r²SCAN-L predicts that ZnFeSe2 (space group P-4m2) (remark: not the ground state; doubtful: it includes the strain energy of another functional's geometry) has an energy of formation of -0.32 eV/atom.
hybrid DFT (HSE06) gives Nb2GeC MAX phase an energy of formation of -0.67 eV/atom.